First-principles data

- CrTeBr (space group P3m1, no. 156): HSE calculated min. direct gap 2.23 eV
- CsGdS2 (space group R-3m, no. 166): r²SCAN highest magnetic moment on any atom 6.97 μB, μ_0M_s 0.00 T, energy change from FM to the most stable non-FM ordering -2 meV per magnetic atom
- Cs2SbICl5 (space group Cmmm, no. 65): HSEsol net spin moment 0.00 μ_B/atom
- HgNi2O4 (space group I41/a, no. 88): r2SCAN+U highest magnetic moment on any atom 1.05 μB, μ_0M_s 0.30 T, energy change from FM to the most stable non-FM ordering 6 meV per magnetic atom